Computed values

Formula; Symmetry; Case; Functional; Result
Pt3Hg2; P-3m1, #164; -; GGA-PBEsol; "near-Fermi-level density of states (DOS, window half-width ≈ 0.2 eV) 0.670 states/eV per atom; G_H 34.60 GPa; Young's modulus E in the Hill approximation 97.89 GPa; stiffness matrix element C11 229.6 GPa; stiffness matrix element C12 153.5 GPa; stiffness matrix element C13 173.0 GPa"
TiRuNiAl; F-43m; -; r2SCAN meta-GGA; "near-Fermi-level density of states (DOS, window half-width ≈ 0.2 eV) 0.718 states/eV per atom; Fermi-surface average of v_F 3.359 10⁵ m/s"
ZrS; P4/nmm; +0.8% biaxial strain in the (110) plane; r2SCAN meta-GGA; "near-Fermi-level density of states (DOS, window half-width ≈ 0.2 eV) 0.662 states/eV per atom; strain energy 2.136 meV/atom; half-trace of the in-plane stress tensor (compression negative) 2.163 GPa"
YZr3N4; Pm-3m, #221; -; HSE06 hybrid DFT; near-Fermi-level density of states (DOS, window half-width ≈ 0.2 eV) 0.211 states/eV per atom
BaPdSnSi2; I4mm, #107; sheared by +1.5% between the [001] and [110] axes; r2SCAN meta-GGA; "near-Fermi-level density of states (DOS, window half-width ≈ 0.2 eV) 0.347 states/eV per atom; strain energy 0.758 meV/atom; tangential stress 0.707 GPa"
BaAuSn3; I4mm; -; GGA-PBEsol; "near-Fermi-level density of states (DOS, window half-width ≈ 0.2 eV) 0.264 states/eV per atom; direction-averaged Drude plasma frequency 4.414 eV; in-plane Drude plasma frequency 5.183 eV; unscreened plasma frequency along c 2.176 eV; directionally averaged resistivity–mean free path product 25.27 10⁻¹⁶ Ω m²; in-plane ρλ product 18.78 10⁻¹⁶ Ω m²"
SrCa2Cu; P4mm; -; DFT-LDA; "near-Fermi-level density of states (DOS, window half-width ≈ 0.2 eV) 0.916 states/eV per atom; Fermi-surface average of v_F 3.258 10⁵ m/s"
gamma'-molybdenum monocarbide; P63/mmc, #194; at 4 GPa; HSE06 hybrid DFT; near-Fermi-level density of states (DOS, window half-width ≈ 0.2 eV) 0.269 states/eV per atom
Sr2PdLiN; P4/mmm, #123; -; MS-B86bl; near-Fermi-level density of states (DOS, window half-width ≈ 0.2 eV) 0.121 states/eV per atom
Ga4BP4Sb; R3m, #160; at 6 GPa; HSE12s; near-Fermi-level density of states (DOS, window half-width ≈ 0.2 eV) 0.085 states/eV per atom
SrRh2B2N; I4/mmm; -; LAK; near-Fermi-level density of states (DOS, window half-width ≈ 0.2 eV) 0.226 states/eV per atom
ZrNbW2Ge2; P4mm, #99; at the lattice parameters of ZrNbV2Ge2; r²SCAN+SOC; near-Fermi-level density of states (DOS, window half-width ≈ 0.2 eV) 0.466 states/eV per atom